Calculated properties

Calculations on the etch step (*Ge)(*GeH)2Ge(OH) + H2O(g) → (*Ge)(*GeH)Ge(OH)2 + *GeH2 (H2O breaking the Ge-Ge chain bond) on Ge(110), with one H on each top Ge atom (1.36 nm² cell) with r²SCAN+rVV10 yield a Ge-O distance at the transition state (a bond that the reaction forms) of 1.91 Å, a Ge-H distance at the transition state (a bond that the reaction forms) of 1.79 Å, an oxygen–hydrogen separation in the transition state for the bond that breaks of 1.19 angstrom, a scissile Ge–Ge bond length in the transition-state geometry of 3.55 angstrom and a lower limit for the imaginary reaction-coordinate frequency of the activated complex of 679 1/cm.